Computed values

| crystal | case | method | remark | result |
|---|---|---|---|---|
| Zr segregated to the coincidence interface between Ru(0001) and Si-terminated 3C-SiC(111) | solute replacing the most open Ru atom, one per 0.76 nm², 4:3 surface-cell coincidence, 30° rotation, strain on SiC 1.4% and 1.4% | r²SCAN | not checked against measurements; an idealized interface, with no sites tried inside the SiC | segregation energy relative to a substitutional site in bulk Ru (negative = favorable segregation) -1.62 eV |
| Ga solute at the (10-12)[1-210] symmetrical tilt grain boundary in hcp Ru | 1 solute atom per 0.69 nm² | RPBE | the same calculation in r2SCAN missed its lab check | min E_seg vs. substitutional solute in bulk Ru (E_seg < 0: segregation favored) -0.56 eV |
| Hf at the coincidence interface of Ru(0001) with β-Si3N4(0001) | solute replacing the most open Ru atom, one per 1.58 nm², 25:3 surface-cell coincidence, 30° rotation, strain on Si3N4 2.6% and 2.6% | r²SCAN | not checked against measurements; an idealized interface, with no sites tried inside the Si3N4 | segregation energy relative to a substitutional site in bulk Ru (negative = favorable segregation) -1.70 eV |
| F solute at the Ru(0001)∥BLG coincidence-lattice interface | one solute atom per 0.82 nm², matched at 13:16 surface cells, rotated by 13.9°, graphene strained by -1% and -1% | rev-vdW-DF2 | not checked against measurements; an idealized interface, with no sites tried inside the graphene | min E_seg vs. substitutional solute in bulk Ru (E_seg < 0: segregation favored) -3.26 eV |
| Au at the coincidence interface of Ru(0001) with Ti-terminated TiN(111) | substituting on the most compressed Ru site, one solute atom per 1.01 nm², matched at 16:13 surface cells, rotated by 13.9°, TiN strained by 0.3% and 0.3% | r²SCAN | not checked against measurements; an idealized interface, with no sites tried inside the TiN | segregation energy relative to a substitutional site in bulk Ru (negative = favorable segregation) -0.09 eV |
| Mg at the coincidence-site interface formed by Ru(0001) and WC-structure TaN(0001) with N termination | on the highest-compression Ru site, 1 solute per 1.01 nm², 16:13 surface-cell ratio, 13.9° in-plane rotation, TaN under 2.2% and 2.2% strain | r²SCAN | not checked against measurements; an idealized interface, with no sites tried inside the TaN | segregation energy relative to a substitutional site in bulk Ru (negative = favorable segregation) -1.88 eV |
| Ru(0001)/bcc Ta(110) CSL heterointerface containing Zr | one impurity atom per 0.76 nm², near-coincidence match of 6:5 surface cells, in-plane rotation 19.5°, misfit accommodated by straining the tantalum 0.2% and -1.8% | RPBE | not checked against measurements; an idealized interface, with no sites tried inside the Ta | min E_seg vs. substitutional solute in bulk Ru (E_seg < 0: segregation favored) -0.27 eV |
| sulfur segregated at the Ru(0001)∥O-terminated α-quartz SiO2(0001) coincidence interface | solute replacing the most open Ru atom, one per 0.82 nm², 13:4 surface-cell coincidence, 13.9° rotation, strain on SiO2 -0.9% and -0.9% | r²SCAN | not checked against measurements; an idealized interface, with no sites tried inside the SiO2 | segregation energy relative to a substitutional site in bulk Ru (negative = favorable segregation) -2.63 eV |